Computed values

* tetragonal GdTc$_{2}$P$_{2}$ (space group I4/mmm, No. 139): DFT-r2SCAN interband ε$_{2}$ at 0.5 eV 32, interband ε$_{2}$ at 0.75 eV 31, interband ε$_{2}$ at 1 eV 24, interband ε$_{2}$ at 1.25 eV 18, interband ε$_{2}$ at 1.5 eV 11, interband ε$_{2}$ at 2 eV 14
* hexagonal Hf$_{2}$Ga (space group P6$_{3}$/mmc, No. 194): DFT-r2SCAN interband ε$_{2}$ at 3 eV 17, interband ε$_{2}$ at 5 eV 9.7
* Sc4Ir3Pd (space group P4/mmm): DFT-r2SCAN interband ε$_{2}$ at 3 eV 6.6, interband ε$_{2}$ at 5 eV 16
* rhombohedral SrCaIrZn (space group R3m, No. 160): r2SCAN+rVV10 interband ε$_{2}$ at 0.5 eV 19, interband ε$_{2}$ at 0.75 eV 25, interband ε$_{2}$ at 1 eV 22, interband ε$_{2}$ at 1.25 eV 18, interband ε$_{2}$ at 1.5 eV 13, interband ε$_{2}$ at 2 eV 11
* rhombohedral Pd$_{3}$Au$_{2}$Sn$_{2}$ (space group R-3m, No. 166): DFT-r2SCAN interband ε$_{2}$ at 3 eV 8.3, interband ε$_{2}$ at 5 eV 8.0
* hexagonal Cr$_{4}$InGeC$_{2}$ (space group P-6m2, No. 187): DFT-r2SCAN interband ε$_{2}$ at 0.5 eV 28, interband ε$_{2}$ at 0.75 eV 29, interband ε$_{2}$ at 1 eV 28, interband ε$_{2}$ at 1.25 eV 26, interband ε$_{2}$ at 1.5 eV 26, interband ε$_{2}$ at 2 eV 23
* Zr2PdZn (space group P4/mmm): DFT-r2SCAN interband ε$_{2}$ at 0.5 eV 49, interband ε$_{2}$ at 0.75 eV 51, interband ε$_{2}$ at 1 eV 40, interband ε$_{2}$ at 1.25 eV 30, interband ε$_{2}$ at 1.5 eV 26, interband ε$_{2}$ at 2 eV 19
* tetragonal Nb$_{3}$Pd$_{2}$ (space group I4/mmm, No. 139): DFT-r2SCAN interband ε$_{2}$ at 3 eV 17, interband ε$_{2}$ at 5 eV 12
* orthorhombic KNaAsSe$_{3}$ (space group Cmcm, No. 63): r2SCAN+rVV10 interband ε$_{2}$ at 3 eV 2.0, interband ε$_{2}$ at 5 eV 5.4
* V2MoCo (space group P4/mmm): DFT-r2SCAN interband ε$_{2}$ at 3 eV 26, interband ε$_{2}$ at 5 eV 10
* orthorhombic Sc$_{2}$Cu$_{4}$Ga$_{3}$ (space group Cmce, No. 64): DFT-r2SCAN interband ε$_{2}$ at 3 eV 11, interband ε$_{2}$ at 5 eV 9.2
* hexagonal SrFe$_{3}$Si$_{2}$ (space group P6$_{3}$/mmc, No. 194): DFT-r2SCAN interband ε$_{2}$ at 0.5 eV 41, interband ε$_{2}$ at 0.75 eV 20, interband ε$_{2}$ at 1 eV 17, interband ε$_{2}$ at 1.25 eV 18, interband ε$_{2}$ at 1.5 eV 19, interband ε$_{2}$ at 2 eV 10
* tetragonal PaCo$_{2}$Ir (space group P4/mmm, No. 123): DFT-r2SCAN interband ε$_{2}$ at 0.5 eV 10, interband ε$_{2}$ at 0.75 eV 19, interband ε$_{2}$ at 1 eV 19, interband ε$_{2}$ at 1.25 eV 17, interband ε$_{2}$ at 1.5 eV 20, interband ε$_{2}$ at 2 eV 22
* hexagonal Y$_{3}$Pd$_{2}$In$_{4}$ (space group P-6, No. 174): DFT-r2SCAN interband ε$_{2}$ at 3 eV 15, interband ε$_{2}$ at 5 eV 6.9
* tetragonal ScPdIn$_{5}$ (space group P4/mmm, No. 123): DFT-r2SCAN interband ε$_{2}$ at 0.5 eV 42, interband ε$_{2}$ at 0.75 eV 31, interband ε$_{2}$ at 1 eV 32, interband ε$_{2}$ at 1.25 eV 32, interband ε$_{2}$ at 1.5 eV 35, interband ε$_{2}$ at 2 eV 29
* rhombohedral Sr$_{4}$Rh$_{9}$Ga$_{5}$ (space group R-3m, No. 166): DFT-r2SCAN interband ε$_{2}$ at 3 eV 7.1, interband ε$_{2}$ at 5 eV 5.4
* VPdCu (space group P4/nmm): DFT-r2SCAN interband ε$_{2}$ at 0.5 eV 80, interband ε$_{2}$ at 0.75 eV 58, interband ε$_{2}$ at 1 eV 40, interband ε$_{2}$ at 1.25 eV 35, interband ε$_{2}$ at 1.5 eV 31, interband ε$_{2}$ at 2 eV 30
* monoclinic CaBiAuSe$_{3}$ (space group P2$_{1}$/m, No. 11): r2SCAN+rVV10 interband ε$_{2}$ at 3 eV 17, interband ε$_{2}$ at 5 eV 8.2
* monoclinic Pd$_{2}$GaAl$_{8}$ (space group C2/m, No. 12): DFT-r2SCAN interband ε$_{2}$ at 0.5 eV 64, interband ε$_{2}$ at 0.75 eV 61, interband ε$_{2}$ at 1 eV 58, interband ε$_{2}$ at 1.25 eV 62, interband ε$_{2}$ at 1.5 eV 56, interband ε$_{2}$ at 2 eV 41
* cubic Sc$_{2}$CoPd (space group Fm-3m, No. 225): DFT-r2SCAN interband ε$_{2}$ at 0.5 eV 38, interband ε$_{2}$ at 0.75 eV 20, interband ε$_{2}$ at 1 eV 28, interband ε$_{2}$ at 1.25 eV 30, interband ε$_{2}$ at 1.5 eV 24, interband ε$_{2}$ at 2 eV 13
* tetragonal Pu$_{2}$TcIn (space group P4/mmm, No. 123): DFT-r2SCAN interband ε$_{2}$ at 0.5 eV 99, interband ε$_{2}$ at 0.75 eV 69, interband ε$_{2}$ at 1 eV 57, interband ε$_{2}$ at 1.25 eV 49, interband ε$_{2}$ at 1.5 eV 40, interband ε$_{2}$ at 2 eV 24
* cubic ordered Mg$_{0.5}$Zn$_{0.5}$Ni (space group Fm-3m, No. 225): DFT-r2SCAN interband ε$_{2}$ at 0.5 eV 27, interband ε$_{2}$ at 0.75 eV 24, interband ε$_{2}$ at 1 eV 21, interband ε$_{2}$ at 1.25 eV 20, interband ε$_{2}$ at 1.5 eV 19, interband ε$_{2}$ at 2 eV 13
* orthorhombic Sr$_{3}$SnN (space group Cmmm, No. 65): r2SCAN+rVV10 interband ε$_{2}$ at 0.5 eV 3.8, interband ε$_{2}$ at 0.75 eV 4.3, interband ε$_{2}$ at 1 eV 5.0, interband ε$_{2}$ at 1.25 eV 6.8, interband ε$_{2}$ at 1.5 eV 7.4, interband ε$_{2}$ at 2 eV 9.9
* hexagonal BaPd$_{6}$Ge$_{4}$ (space group P-6m2, No. 187): DFT-r2SCAN interband ε$_{2}$ at 0.5 eV 64, interband ε$_{2}$ at 0.75 eV 56, interband ε$_{2}$ at 1 eV 47, interband ε$_{2}$ at 1.25 eV 29, interband ε$_{2}$ at 1.5 eV 17, interband ε$_{2}$ at 2 eV 14